DFT results

* hexagonal gallium mononitride, defect pair of a Sc-for-Ga substitution and a missing N atom (Sc_Ga–v_N), charge -1, spin 1, about Cs symmetry, nucleus: Ga with 3 N at 1.99 to 2.01 Å, 2.89 Å from the atom with the most spin, mean of 2 alike: DD-PBE0 on HSE06 geometries (remark: the ground state is unsure) ⁶⁹Ga nuclear quadrupole coupling eQV_zz/h -11.7 MHz, Voronoi spin population of the atom 0.265 electrons
* amorphous oxide with a metal composition of In:Ga:Zn = 5:1:6, O atom (bonded to 1 In and 3 Zn; 3.26 Å from the defect) at an O vacancy with one H 3.2 Å away (charge -1; as H on metal; the missing O was bonded to 1 In, 1 Ga and 1 Zn; the metals nearest to the vacant site are In at 1.7 Å, In at 2.0 Å, In at 2.3 Å, Zn at 2.3 Å and Zn at 3.7 Å): DFT (r2SCAN) (remark: not checked against measurements; a learned potential made the glass; the structure isn't a minimum in HSE06; metals trap two of the electrons, and in HSE06 such forms are almost never as stable as charge +1; without the cell's charged background, about 0.2 eV higher per unit of positive charge; with the core hole its sign may differ) initial-state chemical shift of the O 1s binding energy from its mean in the defect-free film 0.04 eV, ΔEB(O 1s, initial state) with respect to the same site in the defect-free cell -0.19 eV
* monoclinic gallium sesquioxide, Be-for-Ga substitution (Be_Ga), charge +1, spin 1, on the Ga site with 4 O at a mean 1.84 Å, about C1 symmetry, nucleus: Ga with 4 O at 1.81 to 1.93 Å, 3.37 Å from the atom with the most spin: PBEsol on HSE06 geometries (remark: a lower, rearranged state exists; the isotropic part lacks core polarization) isotropic hf interaction constant a of ⁶⁹Ga -29.3 MHz, b(⁶⁹Ga) (axial hf term, A∥ = a + 2b) -0.47 MHz
* nickel monosilicide [Pnma, no. 62], randomly placed Ti atoms on Ni sites, 6% of Ni sites, equivalent to 3.1 per 100 total lattice sites: DFT (PBEsol) rms displacement u_rms of atoms from their lattice sites 0.11 Å, largest principal lattice strain in any cell vs. the perfect crystal at the same volume (±2 points) 1.3 %
* monoclinic hafnium(IV) oxide, defect pair of a Lu-for-Hf substitution and a S-for-O substitution (Lu_Hf–S_O), charge +1, on the O site with 3 Hf at 2.04 to 2.14 Å, atom: S with 1 O at 1.72 Å, 3 Hf at 2.51 to 2.67 Å and 1 Lu at 2.69 Å, part of the defect: HSE06 ΔSCF on r2SCAN geometries (remark: such values missed their lab check, which had only other elements) S 2p XPS chemical shift vs. S on the O site (q = 0) 2.99 eV
* oxygen-vacancy–hydrogen complex near the interface of o-Hf0.5Zr0.5O2(100) grown on a-SiO2, within orthorhombic-phase Hf0.5Zr0.5O2 at a distance of 0.3 Å from interface 2: hybrid DFT (HSE06) (remark: one site in one model; the defect moves or rebonds away from this site; the passivant doesn't stay bonded at the defect; a nearby site is lower; a lower state of another sort isn't counted; includes a wider rearrangement of the stack; its depth differs with its charge; not checked against measurements) binding energy (positive if bound) relative to a free H atom (Fermi level at the VBM of orthorhombic Hf0.5Zr0.5O2) 4.80 eV, binding energy (positive if bound) relative to a free H atom (Fermi level at mid-gap of orthorhombic Hf0.5Zr0.5O2) 2.01 eV
* rhodium monosilicide [Pnma, no. 62], vacancy-assisted Cu migration, substitutional on the Rh site, paired with a Rh vacancy, b < a < c setting: DFT (r2SCAN) Q_Bader(Cu), lowest-energy state 0.03 e, Cu magnetic moment in the lowest-energy configuration 0 Bohr magnetons, relaxation volume Ω_rel of the lowest-energy state -6.4 Å³, shortest Cu–Si interatomic distance in the most stable configuration 2.40 Å, shortest Cu–Rh interatomic distance in the most stable configuration 2.77 Å
* alpha-germanium, substitutional Pt atom (Pt_Ge), at the measured lattice, charge +1, spin 1/2, about C3v symmetry, nucleus: Ge with 4 Ge at 2.45 Å, 7.97 Å from the atom with the most spin, mean of 3 alike: hybrid DFT (HSE06) (remark: sensitive to the k-mesh; rough, as it's sensitive to the k-mesh; the isotropic part lacks core polarization) ⁷³Ge A-tensor principal component with the smallest absolute value -6.87 MHz, germanium-73 hyperfine tensor eigenvalue with the middle absolute value -7.03 MHz, germanium-73 hyperfine interaction along the principal axis of strongest coupling -8.64 MHz
* B1 magnesium monoxide, defect pair of an Al-for-Mg substitution and a H interstitial defect (Al_Mg–H_i), charge 0, Cs symmetry, local vibrational mode: the 2nd highest of 4: DFT (r2SCAN) proportion of the vibrational mode's kinetic energy localised on the hydrogen of the defect 0.97, displacement angle θ relative to ⟨110⟩ (defect H) 0 °
* aqueous scission of the Si-Si bond in SiH(OH)-Si by HF together with H3O⁺ on the edge of a 10-atom silicon cage terminated with H, a cluster model of Si (100), with 3 extra waters treated explicitly, 1 mol L⁻¹ preassembled etchant, via an associative path other than the lowest path identified: PBE0-D3(BJ)/SMD//B3LYP-D4 (remark: this method missed its lab check) free energy of activation ΔG_act (25 °C, max. rise from reactants or any prior minimum) 107.9 kJ/mol
* Ir(acac)3 on the Al-covered Ir(211) surface (Al coverage 4.4 nm⁻²), 1.82 nm² cell, acac: acetylacetonate: rev-vdW-DF2 minimum adsorbate–surface C–Ir distance 2.10 Å, minimum adsorbate–surface C–Al distance 2.51 Å, minimum adsorbate–surface O–Al distance 1.84 Å, minimum adsorbate–surface O–Ir distance 2.33 Å, maximum C–C bond distance in the adsorbate 1.53 Å, longest Ir-O bond length in the adsorbate 2.09 Å
* amorphous Ga-Zn mixed oxide with a molar Ga-to-Zn ratio of 5:1, O atom (neighbours Ga at 1.88 Å (which has 5 O), Ga at 1.90 Å (4 O), Ga at 1.98 Å (6 O), Zn at 2.48 Å (4 O); 2.59 Å from the defect) at interstitial H (charge -1; as H on metal; nearest metals Zn at 1.7 Å, Ga at 1.7 Å, Zn at 2.5 Å, Ga at 2.9 Å and Ga at 3.1 Å): DFT (r2SCAN) (remark: such values missed their lab check; a learned potential made the glass; usually not the lowest form at this charge) C_Q (e²qQ/h) of ¹⁷O 4.15 MHz, quadrupole asymmetry parameter η 0.64
* SiH3Cl* → SiH2Cl* + H* on the Si-terminated NiSi2(111) surface with 5.2 CH2CHCH2/nm² preadsorbed, lateral cell area: 1.15 nm²: r2SCAN+rVV10//rev-vdW-DF2 (remark: not checked against measurements; the surface itself rearranges; the layer has a lower arrangement that the search missed; the search may have missed a lower arrangement of the layer) reaction energy for separately adsorbed reactants and products -1.01 eV
* amorphous oxide with a metal composition of In:Ga:Zn = 1:4:1, Ga atom (bonded to 3 O and 1 H; to 4 O without the defect; 1.80 Å from the defect) at an O vacancy holding one H (charge +1; as H on metal; the missing O was bonded to 2 Ga and 1 Zn; nearest metals Ga at 1.9 Å, Ga at 1.9 Å, Zn at 2.3 Å, Zn at 3.6 Å and Zn at 3.7 Å): DFT (r2SCAN) (remark: such values missed their lab check; a learned potential made the glass) ⁷¹Ga C_Q -27.3 MHz, quadrupole asymmetry parameter η 0.84
* a single Mn adatom on diamond(111), with one H on each top C atom: transition-state theory on HSE06//r2SCAN+rVV10 (remark: the same calculation in r2SCAN+rVV10 missed its lab check on barriers; the prefactor is assumed, and may be tenfold off; only a scale, as the barrier is under 3 kT) jump rate per path along the easiest diffusion direction at 25 °C 3.7e+12 s⁻¹, jump rate per path along the easiest diffusion direction at 100 °C 5.2e+12 s⁻¹, jump rate per path along the easiest diffusion direction at 250 °C 8.2e+12 s⁻¹, jump rate per path along the easiest diffusion direction at 400 °C 1.1e+13 s⁻¹
* diffusion of the interstitial H along the coincidence interface of tetragonal MoSi2(110) with Ru(0001), matched at 7:19 surface cells, rotated by 4.2°, Ru strained by 1.6% and 1.3%: DFT (r2SCAN) (remark: this method missed its lab check; an idealized interface) ΔEm ([-111]) 0.47 eV, migration energy barrier for the in-plane direction perpendicular to [-111] 0.47 eV, migration barrier along the easiest direction, referenced to bulk 0.11 eV, migration barrier in the easiest direction minus the bulk's, plus the segregation energy -0.89 eV
* dissociation of [Co(C2H6O7P2)(H2O)4]⁺ into [Co(C2H5O7P2)(H2O)3], H2O and H⁺ in water, ligand, in any protonation state: 1-hydroxyethane-1,1-diphosphonate: ωB97M-V/SMD//B3LYP-D4 with 12 explicit outer waters (remark: this method missed its lab check; the method's mean absolute error on like measurements is 1.6 log units; a ligand is largely a radical, so the oxidation state is only formal) acid dissociation constant (pKa) at 25 °C 1.7, ΔrG° at 25 °C 9.8 kJ/mol
* cubic BAs [F-43m], Ge on B's site, charge +1: HSE06 (partly with r2SCAN force constants) + T-matrix (remark: not checked against measurements; from a small supercell, whose images affect the defect strongly) first (lowest) phonon-scattering resonance frequency, from phase shifts, whether sharp or broad 3.9 THz
* HfBr4 adsorbed on HfN(100) exposing both Hf and N atoms: rev-vdW-DF2 ΔE_ZPE upon adsorption 0.02 eV, q_ads (Bader) -0.90 e, work function change upon adsorption at one adsorbate per 1.03 nm² 0.78 eV, highest harmonic vibrational frequency of the adsorbate 192 cm⁻¹
* ruthenium monosilicide [Pm-3m, no. 221], Ga-for-Si substitution (Ga_Si): DFT (r2SCAN) QTAIM atomic charge q(Ga) 0.67 e, magnetic moment on the Ga atom 0 Bohr magnetons, V_rel 1.4 Å³, shortest Ga-Ru interatomic distance 2.57 Å, shortest Ga-Si interatomic distance 2.91 Å
* HfSiO4 [I41/amd], B on Si's site next to Ti on Hf's site, charge -1, atom: B with 4 O at 1.48 to 1.52 Å, part of the defect: r2SCAN ΔSCF (remark: such values missed their lab check, which had only other elements) B 1s XPS chemical shift vs. B on the Si site (q = -1) 0.11 eV, initial-state B 1s binding-energy shift with respect to the B_Si defect with charge -1 0.13 eV, final-state contribution to the B 1s core-level shift relative to B on the Si site in charge state -1 -0.02 eV
* amorphous In-Zn mixed oxide with a molar In-to-Zn ratio of 2:1, In atom (bonded to 5 O; 3.96 Å from the defect) at interstitial H (charge -1; as a hydroxyl; nearest metals Zn at 2.3 Å, In at 2.5 Å, In at 2.7 Å, In at 2.8 Å and In at 2.9 Å): DFT (r2SCAN) (remark: not checked against measurements; a learned potential made the glass; it may ionize in a larger cell; metals trap two of the electrons, and in HSE06 such forms are almost never as stable as charge +1; without the cell's charged background, about 0.2 eV higher per unit of positive charge; with the core hole its sign may differ) initial-state chemical shift of the In 1s binding energy from its mean in the defect-free film -0.01 eV, ΔEB(In 1s, initial state) with respect to the same site in the defect-free cell -0.27 eV
* lead zirconate titanate 50/50 [R3m, no. 160], Rh-for-Ti substitution (Rh_Ti): r2SCAN with HSE06 band edges ZPL (e⁻ capture at q = 0) 2.62 eV, dFC (electron capture, initial charge state 0) 0.60 eV, average phonon energy ⟨ħω⟩ for electron trapping at a defect of charge 0 72 meV, Huang–Rhys factor (lower bound) for electron capture in the 0 charge state 8.3, classical barrier for nonradiative electron capture in the 0 charge state 1.72 eV, PL FWHM (300 K, electron capture, initial charge 0) 0.52 eV
* uncovered (100) face of copper, Zr atom (bonded to 4 Cl, and to 5 Cu of the surface) of intact adsorbed ZrCl4, areal coverage of 0.99 per square nanometer: r2SCAN+rVV10 bond length d(Zr-Cl) 2.48 Å, closest Zr–Cu contact distance to the surface 2.42 Å, d_max(Zr–Cu) to the surface 3.21 Å, height z (z = 0 at the top heavy atom of the adsorbate-free surface) 2.1 Å
* vapour-phase abstraction Al(CH3CH(CH3)O)(CH3)2 + H → Al(CH3C(CH3)O)(CH3)2 + H2: ωB97X-D3(BJ) activation entropy at 298 K and 1 bar relative to the separated reactants on the doublet surface -112.1 J/(mol K), ΔZPVE from the separated reactants to the doublet TS -0.9 kJ/mol
* SiBr3N(CH3)2 adsorbed on Si-terminated ZrSi2(021) (c < a < b): optB88-vdW//rev-vdW-DF2 (remark: the same calculation in rev-vdW-DF2 missed its lab check) E_ads (negative if bound) -0.91 eV, ΔE_form against gas-phase CH4, NH3, SiH4, HBr and H2 -1.99 eV
* amorphous Ga-Zn oxide (Ga:Zn = 1:1), Ga atom (bonded to 4 O at 1.84 to 1.91 Å) (the higher in coupling of 2 such), defect-free, quenched sample 8: HSE06 on r2SCAN geometries (remark: such values missed their lab check; a learned potential made the glass) ⁷¹Ga C_Q 10.5 MHz
* B4 zinc monoxide, defect pair of an Ag-for-Zn substitution and a Mg-for-Zn substitution (Ag_Zn–Mg_Zn), charge 0, spin 1/2, about C1 symmetry, nucleus: O with 4 Zn at 1.98 to 2.00 Å, 3.05 Å from the atom with the most spin: hybrid DFT (HSE06) p-projected spin magnetization within the atom's PAW sphere 0.009 electrons
* initially bare Rh(100), after adsorbing 10.5 F per nm², 1.15 nm² cell: r2SCAN+rVV10 (remark: from a provisional projection; its electronic state is in doubt) average F–Rh ICOHP of added F bonded to 2 Rh -2.25 eV, mean F-Rh bond order (ICOBI) for added F bonded to 2 Rh 0.26
* cobalt metal [Fm-3m, no. 225], S trapped at a vacancy, FM state, S 12-fold coordinated to Co, vacancy formation energy included, S chemical potential from S2(g): RPBE (remark: not checked against measurements; it has a very soft mode at the vacancy, so its vibrations are rough) E_sol (with ZPE) 0.44 eV
* amorphous In-Ga mixed oxide with a molar In-to-Ga ratio of 1:2, Ga atom (bonded to 4 O; 3.63 Å from the defect) at an O vacancy (charge +2; the missing O was bonded to 2 Ga; nearest metals Ga at 2.2 Å, Ga at 2.7 Å, Ga at 2.9 Å, In at 3.4 Å and In at 3.5 Å): DFT (r2SCAN) (remark: such values missed their lab check; a learned potential made the glass) ⁷¹Ga C_Q 21.2 MHz, quadrupole asymmetry parameter η 0.52
* hydroxylated alpha-Al2O3 (0001) surface with 15.3 bridging OH groups per square nanometre, reaction O-H* + Ir(acac)3 → O-Ir(acac)2* + Hacac (first ligand exchange), lateral cell area of 1.37 nm²: ωB97M-V//r2SCAN+rVV10 (remark: not checked against measurements; a bond of the adsorbed molecule has already changed; a structure isn't fully relaxed) E_ads of the unreacted molecule (negative = bound) -1.24 eV